First-principles data

crystal	system	method	remark	Bader effective charge of iridium in the ground state [e]	Ir Bader charge (core-hole state, incl. hole charge) [e]
uncovered (111) face of iridium	surface Ir atom (bonded to 9 Ir, and to C of the adsorbate; 0.3 Å above the adsorbate-free surface's top heavy atom; one of 2 alike) beside reacted Mo(CO)6 (split into C4MoO4 (on Ir) and 2 × CO (on Ir)), coverage 0.98 per nm²	r2SCAN on r2SCAN+rVV10 geometries	other products may be lower	0.08	-0.07